Computed values

HfGeO4 (P-4m2) by SCAN (remark: doubtful) -> direction-averaged hole mass m_h (harmonic mean) 1.621 m_e
HfSiO4 (Cmmm) by PBE+U -> direction-averaged hole mass m_h (harmonic mean) 1.714 m_e